First-principles data

HSE06 run on tetragonal S1 Se4 Sr5 in I4/mmm, at 1 GPa finished: computed electronic band gap = 3.1 eV
r2SCAN run on tetragonal Mg1 Sc2 Sn1 in P4/mmm finished: intrinsic resistivity at 300 K = 26 μΩ·cm